First-principles data

1. Fe3Si [Pm-3m]: LDA (VWN) net magnetization 1.44 μB per atom; vs experimental value: Fe3Si (DO3, Fm-3m): saturation moment per atom = 1.2 μB (extrapolated to 0 K)
2. rock salt ErSb: WC net magnetization 1.34 μB per atom
3. magnesium manganese iron oxide Mg3MnFeO5 [Cm]: PBE+U net magnetization 0.00 μB per atom
4. calcium copper iron oxide Ca2CuFe2O5 [Cmmm]: PBE+U net magnetization 0.00 μB per atom
5. Sr2ZrRuO6 [I4/m], +3.6% uniaxial strain along [100], other dimensions held: rev-vdW-DF2 net magnetization 0.20 μB per atom
6. V-Co-Ni compound V6CoNi6 [R-3m]: DFT-PBE net magnetization 0.24 μB per atom
7. Ti-Mo-W-Fe compound Ti2MoWFe8 [P3m1]: DFT-PBEsol (remark: doubtful) net magnetization 0.15 μB per atom
8. FeNiSbI [P3m1]: DFT-PBEsol net magnetization 0.28 μB per atom
9. Mo-Ir-Co-Ni compound MoIrCoNi [Pmmm], lattice fixed to that of NbIrCoNi: TPSS net magnetization 0.34 μB per atom
10. stannite Cu2FeSnS4, uniaxially strained by +3% along [110]: DFT-PBE net magnetization 0.49 μB per atom
11. magnesium lead vanadium oxide MgPb3V2O9 [Cm]: PBE+U net magnetization 0.00 μB per atom
12. Ba4Sc2Ni2O9 [Fmmm]: DFT-r2SCAN net magnetization 0.00 μB per atom
13. W-Mo-Co compound WMoCo6 [P-6m2], (0001) in-plane biaxial strain of +1%: DFT-PBEsol net magnetization 0.19 μB per atom
14. vanadium chloride VCl [Fm-3m]: LDA (VWN) (remark: not the ground state) net magnetization 1.83 μB per atom
15. Suzuki-type Li6CoCl8, (111) in-plane biaxial strain of -0.8%: DFT-PBEsol net magnetization 0.20 μB per atom
16. magnesium copper oxide Mg2CuO3 [Immm]: DFT-PBE net magnetization 0.16 μB per atom